First-principles data

Q: What does HISS give for gallium on the hafnium site near the interface of a-HfO2 on a-InGaZn4O7 (3.8 Å into the amorphous HfO2 from interface 1, at a site bonded to 7 O) (remark: one site in one model; a metastable level in HSE06; includes a wider rearrangement of the stack; not converged with the cell's size; its depth differs with its charge; the same calculation in HSE06 missed its lab check)?
A: The thermodynamic charge-state transition energy (+1/0) measured from the valence band top of amorphous InGaZn4O7 is 2.63 eV and the thermodynamic charge-state transition energy (0/-1) measured from the valence band top of amorphous InGaZn4O7 is 1.67 eV.

Q: What does HISS give for vacant O site near the boundary between non-crystalline Al2O3 and non-crystalline InGaZn4O7 (3.7 Å into the amorphous InGaZn4O7 from interface 1, at a site bonded to 1 In + 3 Zn) (remark: one site in one model; a metastable level in HSE06; the glass itself may hold the carrier; not converged with the cell's size; a lower structure may be missing; the same calculation in HSE06 missed its lab check)?
A: The thermodynamic charge-state transition energy (+2/+1) measured from the valence band top of amorphous InGaZn4O7 is 3.19 eV.